NbC in Fm-3m, Ti migration by the vacancy mechanism, on Nb's site, paired with a vacancy of Nb; optB86b-vdW on r2SCAN geometries (remark: not checked against measurements); solute–vacancy binding enthalpy at 0 K (positive when the pair is bound) -0.06 eV
HfB2 in #191, vacancy-assisted La migration, replacing hafnium, with a hafnium-site vacancy as its partner; optB86b-vdW on r2SCAN geometries (remark: not checked against measurements; may not be converged with the cell's size); solute–vacancy binding enthalpy at 0 K (positive when the pair is bound) -0.06 eV